{"formula": "ScMo₂Al₄", "sg": "#139", "case": "(1 0 1) facet, 16.5 Å film", "xc": "PBEsol", "DOS within ~0.2 eV of EF [states/eV per atom]": 0.523}
{"formula": "MoPd₃", "sg": "#166", "case": "(112̄0) facet, 6.9 Å film", "xc": "r²SCAN", "DOS within ~0.2 eV of EF [states/eV per atom]": 1.065}
{"formula": "SrPd₂InSn", "sg": "#129", "xc": "TASK", "DOS within ~0.2 eV of EF [states/eV per atom]": 0.479}
{"formula": "Ta₂AlC MAX phase", "sg": "#194", "xc": "PBEsol", "DOS within ~0.2 eV of EF [states/eV per atom]": 0.335}
{"formula": "NiAu₂Zn₃", "sg": "#123", "case": "(1 1 0) facet, 8.5 Å film", "xc": "r²SCAN", "remark": "doubtful", "DOS within ~0.2 eV of EF [states/eV per atom]": 0.387}
{"formula": "LaPd₇As₂", "sg": "#139", "case": "(1 0 0) facet, 8.3 Å film", "xc": "N12", "DOS within ~0.2 eV of EF [states/eV per atom]": 0.444}
{"formula": "Au2Cu", "sg": "I4/mmm", "case": "(001) surface, 11.4 Å film", "xc": "r²SCAN", "remark": "doubtful", "DOS within ~0.2 eV of EF [states/eV per atom]": 0.243}
{"formula": "LaSc5Al4", "sg": "P4/mmm", "case": "(101) surface, 13.2 Å film", "xc": "vdW-DF3-opt2", "DOS within ~0.2 eV of EF [states/eV per atom]": 0.934}
{"formula": "Mg4Pt2Ga3", "case": "(100) film, about 14 Å thick (on the ordered crystal's own axes), with In for the outermost Mg", "xc": "PBEsol", "DOS within ~0.2 eV of EF [states/eV per atom]": 0.280}
{"formula": "cementite-type Cr₃C", "case": "(0 1 0) facet, 13.2 Å film", "xc": "HSE06", "DOS within ~0.2 eV of EF [states/eV per atom]": 0.556}
{"formula": "Pd₃NiSe₈", "sg": "#12", "case": "2D sheet, 2 layers", "xc": "HSE06+D3(BJ)", "DOS within ~0.2 eV of EF [states/eV per atom]": 0.324}
{"formula": "NbRh2Al3", "sg": "P4/mmm", "case": "(110) surface, 4.2 Å film", "xc": "rev-vdW-DF2", "DOS within ~0.2 eV of EF [states/eV per atom]": 0.451}